[r2SCAN+rVV10] α-cristobalite SiO2(101) with 4.9 single silanols per nm², O atom (in C4H10GaO3; bonded to 2 O) of the adsorbed product of the step O-GaEt2* + O3 → O-GaEt(OOOEt)* (earlier: GaEt3 binds at O-H and loses Et as C2H6), coverage 0.61 per nm² (remark: the product may have lower forms): smallest bond length d(O–O) = 1.43 Å, longest O–O bond = 1.44 Å, z coordinate relative to the highest non-hydrogen atom of the slab without adsorbate = 2.3 Å